First-principles data

RbKFe₂F₆ (rubidium potassium iron fluoride) in P4/mmm by PBE+U → ΔEf -2.80 eV/atom